Computed values

Br₂HK (space group R3̄m) | HISS | calculated direct band gap: 6.057 eV | orientationally averaged effective hole mass (harmonic average): 1.395 m_0 | VRH shear modulus G: 1.81 GPa | Hill Young's modulus EH: 5.11 GPa | C11: 11.14 GPa | C12: 7.35 GPa